crystal	system	functional	Hirshfeld partial charge on indium [e]	Hirshfeld charge of the allyl group [e]	Hirshfeld charge on each CH3 ligand [e]	Hirshfeld spin on In	Hirshfeld spin population on the allyl ligand	Hirshfeld spin population ρ$_{spin}$ of each coordinated methyl group
gaseous In(allyl)Me2⁻	doublet, anion of: (allyl)dimethylindium	ωB97X-D3(BJ)	0.13	-0.44	-0.34	0.72	0.10	0.09